Simulation summary

Compound, Case, Functional, Remark, Result
gaseous 2-butyne, "C atom (bonded to 2 C; one of 2 alike), in the isolated-molecule limit", r2SCAN+rVV10, -, length of the shortest carbon–carbon bond 1.20 Å; maximum bond distance r_max(C–C) 1.45 Å
amorphous SiO2 with 4.1 OH per nm², "C atom (in a molecule with no bond to the surface; bonded to 2 C and F; one of 2 alike) of intact adsorbed hexafluorobutadiene, coverage 0.69 per nm²", r2SCAN+rVV10, "one small patch, and a learned potential made the glass; the surface is metastable, as it has a lower form", length of the shortest carbon–carbon bond 1.33 Å; maximum bond distance r_max(C–C) 1.43 Å; carbon–fluorine bond length 1.36 Å; height above the topmost non-hydrogen atom of the adsorbate-free surface -0.6 Å
gaseous tris(tert-butyl)aluminium (Al(tBu)3), "C atom (bonded to 3 C and Al; one of 3 alike), in the isolated-molecule limit", r2SCAN+rVV10, -, length of the shortest carbon–carbon bond 1.53 Å; maximum bond distance r_max(C–C) 1.54 Å; carbon–aluminum bond length 2.00 Å
clean (110) surface of tungsten, "C atom (in C6H5S; bonded to 2 C and S, and to W of the surface) of reacted PhSH (split into C6H5S (on W) and H (on W)), surface coverage 0.88 nm⁻²", r2SCAN+rVV10, other products may be lower, length of the shortest carbon–carbon bond 1.44 Å; maximum bond distance r_max(C–C) 1.45 Å; carbon–sulfur bond length 1.83 Å; carbon–tungsten bond distance to the surface 2.16 Å; height above the topmost non-hydrogen atom of the adsorbate-free surface 2.2 Å
clean TiN(100) slab, "C atom (bonded to 4 C) of intact adsorbed tBuCOOH, surface coverage 0.86 nm⁻²", r2SCAN+rVV10, "at best metastable, as a reacted form is lower", length of the shortest carbon–carbon bond 1.53 Å; maximum bond distance r_max(C–C) 1.55 Å; height above the topmost non-hydrogen atom of the adsorbate-free surface 2.9 Å
Ru(0001) slab with H adatoms in threefold fcc sites at full monolayer coverage, "C atom (bonded to 2 C, and to 2 Ru of the surface) of intact adsorbed 3-hexyne, surface coverage 0.99 nm⁻²", r2SCAN+rVV10, "at best metastable, as a reacted form is lower; a bond of the surface opens", length of the shortest carbon–carbon bond 1.40 Å; maximum bond distance r_max(C–C) 1.51 Å; shortest C–Ru bond length to the surface 2.07 Å; C-Ru bond length to surface (max) 2.22 Å; height above the topmost non-hydrogen atom of the adsorbate-free surface 1.9 Å
gaseous tris(methylcyclopentadienyl)scandium (Sc(MeCp)3), "C atom (bonded to 3 C and Sc; one of 3 alike), in the isolated-molecule limit", r2SCAN+rVV10, -, length of the shortest carbon–carbon bond 1.41 Å; maximum bond distance r_max(C–C) 1.49 Å; carbon–scandium bond length 2.61 Å
"hydroxylated monoclinic ZrO2(-111), with 4.5 bridging OH per nm²", "C atom (in C6H5S; bonded to 2 C and S) of reacted PhSH (split into C6H5S (on Zr) and H (on O)), coverage 0.75 per nm²", r2SCAN+rVV10, other products may be lower, length of the shortest carbon–carbon bond 1.39 Å; maximum bond distance r_max(C–C) 1.41 Å; carbon–sulfur bond length 1.76 Å; height above the topmost non-hydrogen atom of the adsorbate-free surface 1.8 Å
Ir(111)-(2×2) with 0.25 ML of O in fcc sites, "C atom (bonded to 3 C and Ru; one of 2 alike) of intact adsorbed Ru(EtCp)2, surface coverage 0.98 nm⁻²", r2SCAN+rVV10, "partly dissociated, with a bond stretched by over 18%", length of the shortest carbon–carbon bond 1.43 Å; maximum bond distance r_max(C–C) 1.49 Å; carbon–ruthenium bond length 2.21 Å; height above the topmost non-hydrogen atom of the adsorbate-free surface 3.1 Å
bare m-HfO2(-111) surface, "C atom (in C4F5; bonded to 2 C and F) of reacted hexafluorobutadiene (split into C4F5 (on Hf and O) and F (on Hf)), surface coverage 0.76 nm⁻²", r2SCAN+rVV10, other products may be lower, length of the shortest carbon–carbon bond 1.28 Å; maximum bond distance r_max(C–C) 1.51 Å; carbon–fluorine bond length 1.41 Å; height above the topmost non-hydrogen atom of the adsorbate-free surface 2.1 Å
"bare diamond(100), with symmetric dimers (2×1)", surface C atom (bonded to 4 C; 1.7 Å below the surface's top heavy atom; one of 8 alike), r2SCAN+rVV10, -, length of the shortest carbon–carbon bond 1.51 Å; maximum bond distance r_max(C–C) 1.59 Å
bare amorphous InGaZnO4 substrate, "C atom (bonded to 2 C and 2 Co) of intact adsorbed dicobalt hexacarbonyl tert-butylacetylene, surface coverage 0.86 nm⁻²", r2SCAN+rVV10, "one small patch, and a learned potential made the glass", length of the shortest carbon–carbon bond 1.34 Å; maximum bond distance r_max(C–C) 1.50 Å; smallest bonded C–Co distance 1.97 Å; largest bonded C–Co distance 1.99 Å; height above the topmost non-hydrogen atom of the adsorbate-free surface 2.0 Å